## WNb2S2Se4 (P3m1)
r²SCAN+rVV10+SOC results
density of states within about 0.2 eV of the Fermi level: 0.522 states/eV per atom

## CGeSi6 (Amm2)
PET-OMat-S (machine-learned potential) results
formation energy: 0.2 eV/atom

## B2 NiAl, applied [001]–[110] shear of +2.25%
r²SCAN+rVV10 results
calculated band gap: 0.0 eV
measured: unstrained NiAl (CsCl structure, Pm-3m): band gap 0 eV (metallic, no gap)

## tetragonal LaBiO2Br2 (#99)
r2SCAN meta-GGA results
calculated band gap: 2.5 eV